Simulation summary

We ran transition-state theory on CCSD(T)//PBE0-D3(BJ) on the gas-phase reaction Si2Cl6 + H2O → SiCl3(OH) + SiHCl3 (remark: not checked against measurements; the barrier from the reactants' complex may be much higher) and found that its log10 of the effective first-order rate constant in s⁻¹ for 100 Pa of coreactant at 200 °C is -14.8, its log10 of the effective first-order rate constant in s⁻¹ for 100 Pa of coreactant at 300 °C is -11.7 and its log10 of the effective first-order rate constant in s⁻¹ for 100 Pa of coreactant at 400 °C is -9.5.